First-principles data

[r2SCAN+rVV10 shifted to the HSE06 gap] AgSnAsSe3 [P21/m]: long-wavelength index of refraction = 4.27, electronic part of the relative permittivity (ε_el) = 18.3, refractive index at 589 nm = 5.25, long-wavelength birefringence = 1.065, birefringence (λ = 589 nm) = 1.651, direct absorption onset at α = 1 μm⁻¹ = 1.03 eV
[r2SCAN] Y12Ni5Al [Immm]: net magnetization = 0.00 μB/atom
[r2SCAN] Ag2B2Se3S [C2]: bandgap (r2SCAN, SOC not included) = 2.07 eV
[HSE06] Ce4Te3S4 [C2/m]: calculated smallest direct gap = 2.42 eV
[r2SCAN+U] Ni5O8 [R-3m]: effective mass of electrons in the (001) plane = 1.1 m0, effective mass of electrons along the crystallographic c axis = 1.4 m0
[r2SCAN] MgPt3Si [Cm]: reflectivity (450 nm) = 54 %, reflectivity (550 nm) = 57 %, reflectivity (633 nm) = 58 %, reflectivity (650 nm) = 59 %
[r2SCAN] Sr2Mg5Al5 [Pmmm]: real part of the dielectric constant at a wavelength of 633 nm = -10, imaginary part of the relative permittivity at 633 nm = 25
[r2SCAN+rVV10 shifted to the HSE06 gap] C12H8BrClN2O4 [P-1]: long-wavelength index of refraction = 1.82, electronic part of the relative permittivity (ε_el) = 3.30, refractive index at 589 nm = 1.88, long-wavelength birefringence = 0.493, birefringence (λ = 589 nm) = 0.557, V-number = 17
[r2SCAN] Rb2KEuF6 [P21/c]: saturation magnetic polarisation J_s = 0.35 T
[r2SCAN] Fe3CoAs4 [Pm]: mean Fe Bader volume = 10.6 Å^3, mean Co Bader volume = 10.7 Å^3, mean As Bader volume = 17.1 Å^3
[r2SCAN + SOC] TlF3 (thallium trifluoride) [Pnma]: valence-band spin splitting = 0.00 meV, valence-band linear Rashba/Dresselhaus spin-splitting coefficient = 0.00 eV Å, conduction-electron spin splitting = 0.00 meV, conduction-band spin-splitting coefficient α = 0.00 eV Å
[r2SCAN+rVV10] CsSrPuBr6 [P-31c]: on-site magnetic moment m_Pu = 4.80 μ_B
[r2SCAN+rVV10] K2U2ZrS6 [C2/m]: zz component of the K electric-field-gradient tensor in its principal axis system = -1.70 ×10²¹ V/m², asymmetry parameter of the electric field gradient at K = 0.08, absolute value of the nuclear quadrupole coupling constant of potassium = 2.47 MHz, highest zero-field quadrupole resonance frequency of the K nuclei = 1.24 MHz, zz component of the Zr electric-field-gradient tensor in its principal axis system = -1.03 ×10²¹ V/m², asymmetry parameter of the electric field gradient at Zr = 0.51
[r2SCAN] Sc5Ge2Te2 [Cmce]: 5s orbital population per Te atom (occupied states) = 1.7, centre of gravity of the occupied Te 5s states with respect to the Fermi energy = -12.76 eV, 5p orbital population per Te atom (occupied states) = 4.6, centre of gravity of the occupied Te 5p states with respect to the Fermi energy = -4.45 eV
[r2SCAN+rVV10] Sc2ZrSb3 [I4/mmm]: reflectivity (450 nm) = 45 %, reflectivity (550 nm) = 44 %, reflectivity (633 nm) = 42 %, reflectivity (650 nm) = 42 %
[r2SCAN+rVV10] LaSnTe [P4/nmm]: imaginary part of the interband dielectric function at 0.5 eV = 12, imaginary part of the interband dielectric function at 0.75 eV = 6.7, imaginary part of the interband dielectric function at 1 eV = 16, imaginary part of the interband dielectric function at 1.25 eV = 9.4, imaginary part of the interband dielectric function at 1.5 eV = 5.5, imaginary part of the interband dielectric function at 2 eV = 4.6